Computed values

Within DD-RSH-CAM, substitutional bismuth on the indium site (Bi_In) in ordered In0.75Al0.25As [P-43m] (atomically ordered alloy) is found to have a ZPL position for hole capture by a center of charge 0 of 0.79 eV, a reorganisation energy λ for hole capture by a centre of charge 0 of 0.11 eV, a photoluminescence peak energy for radiative recombination of a valence-band hole with the defect in charge state 0 of 0.68 eV and a 300 K emission peak width (FWHM) for capture of a VBM hole by the 0 charge state of 0.18 eV.
Within optB88-vdW//rev-vdW-DF2, MoCl5 adsorbed on Mo(321) precovered with 5.4 Si per nm² (1.11 nm² cell) (remark: the same calculation in rev-vdW-DF2 missed its lab check on clean surfaces; an adsorbed state may be short-lived; it may split as it lands) is found to have an adsorption energy ΔE_ads (exothermic negative) of -4.17 eV.
Within harmonic transition-state theory on RPBE//rev-vdW-DF2, the dissociation of adsorbed SiF2I into adsorbed SiFI and F on Mo/Si-terminated tetragonal MoSi2(110) is found to have a lg(k_fwd/s⁻¹) at 200 °C of 1.8, a lg(k_fwd/s⁻¹) at 300 °C of 3.6, a lg(k_fwd/s⁻¹) at 400 °C of 5.0 and a log10(k_rev/s⁻¹) at 300 °C, per site at unit coverages of 11.4.
Within ωB97M-V/SMD//B3LYP-D4, the third intermediate in the aqueous cleavage of the Si-N bond of SiF3-N(SiH3)2 (a cluster model of silicon nitride) by H2O2 (keeping its O-O bond) (3 further explicit waters, etchant at 1 mol/L, associative path; at this point: adduct) is found to have a WBI of the Si–N bond to the leaving group of 0.43, an IAO charge on the central Si atom of 1.99 e, an IAO charge on the leaving N of -1.11 e and a Wiberg bond order of the new Si–O bond of 0.75.
Within r²SCAN+rVV10, an isolated slab with 8 metal-atom layers built from bulk ferroelectric Pca21 ZrO2 in the (101) orientation (c-axis polarization, 1 H2O added to each side of the slab, in-plane cell area 37 Å²) (remark: not checked against measurements; includes the effect of the field from its faces' net charge; it may have no barrier to the lower form; only metastable) is found to have an excess stress per surface in the direction of the 5.06 Å cell edge (positive values tensile) of -2.88 N/m, an excess in-plane normal force per unit width per face perpendicular to the 5.06 Å cell edge (positive in tension) of 0.85 N/m and a per-face excess shear stress magnitude along the 5.06 Å cell vector of 0.78 N/m.
Within B3LYP-D4/C-PCM, the transition state in the aqueous oxidation of the Si-Si bond of SiH(OSiH3)2-SiH3 (a cluster model of silicon's native oxide) by H2O2 with HF (3 further explicit waters, etchant at 1 mol/L, its parts already together, one-step oxidation; at this point: 2 Si-O bonds form, Si-Si breaks, O-O breaks and 4 H transfers) is found to have a Si–Si distance to the leaving group of 2.437 angstrom, an abs(ν_imag) of 478 cm^-1, an internuclear distance of the nascent Si–O bond of 1.773 angstrom and an angle between the forming bond and the leaving-group bond of 75 degrees.
The band of the Si-O stretch of OH bonded to Si (mixed with the motion of the slab's own bonds; the higher in wavenumber of 2 such; 2 modes per cell) at the reacting site before the step O-HfCl3* + glycol → O-HfCl2(OCH2CH2OH)* + HCl (earlier: HfCl4 binds at O-H and loses Cl as HCl) on α-cristobalite SiO2(101) slab bearing 4.9 single silanols (≡Si-OH) per square nanometer of surface (1.6 nm² surface cell) was studied in rev-vdW-DF2 (remark: such values missed their lab check in r2SCAN+rVV10), where its ω_harm (intensity-weighted mean) equals 959 cm^-1.
An N atom (bonded to 2 C and Si, and to Si of the surface) of intact adsorbed SiH3(NMe2) on clean Si-Co-Si trilayer-terminated CoSi2(111) (θ = 0.91 nm⁻²) was studied in r²SCAN+rVV10 (remark: at best metastable, as a reacted form is lower), where its shortest N–C bond equals 1.49 angstrom, its largest bonded N–C distance equals 1.50 angstrom, its d_N-Si equals 1.82 angstrom, its N–Si bond length to the surface equals 2.01 angstrom and its height along the surface normal, measured from the adsorbate-free slab's topmost heavy atom equals 2.1 angstrom.